First-principles data

orthorhombic AuIn (Cmcm, No. 63), (001) slab, slab thickness = 10.7 Å
functional: PBEsol
work function Φ: 4.47 eV

HfFeGe (I4/mmm), (001) surface, 19.7 Å film
functional: PBEsol
work function Φ: 3.37 eV

Ruddlesden-Popper Sr₃Fe₂O₆, (101) slab, slab thickness = 11.2 Å
functional: PBEsol
remark: not the ground state
work function Φ: 3.44 eV

orthorhombic Cr₄Ni (Fmmm, No. 69), (010) slab, slab thickness = 7.7 Å
functional: LDA
work function Φ: 4.58 eV

cubic Ti₃In (Fm-3m, No. 225), (110) slab, slab thickness = 6.9 Å
functional: r2SCAN
remark: doubtful: the cell's symmetry or starting geometry may have kept it from a lower structure
work function Φ: 4.09 eV

Cu₂SnCl₆, neutral tin monovacancy in a sheet, periodic cell with 36 atoms
functional: r2SCAN
work function Φ: 6.21 eV

D019 Ni₃Al, (0001) slab, slab thickness = 8.1 Å
functional: LDA
work function Φ: 5.23 eV

PdNiCu2 (R-3m), (10-10) surface, 4.5 Å film
functional: HSE06
remark: doubtful
work function Φ: 4.49 eV

orthorhombic V₁₁Ru (Immm, No. 71), (001) slab, slab thickness = 12.5 Å
functional: SOGGA
work function Φ: 4.80 eV

SrPdCuAsSb (P4/nmm), (100) surface, 6.8 Å film
functional: PBEsol
work function Φ: 3.94 eV

CoSn₂, slab model of the (100) surface, approximately 13 Å thick, with Sc on the outermost Sn sites
functional: PBEsol
work function Φ: 2.67 eV

SrNiSi2 (R-3m), (10-10) surface, 4.5 Å film
functional: r2SCAN+rVV10
work function Φ: 3.39 eV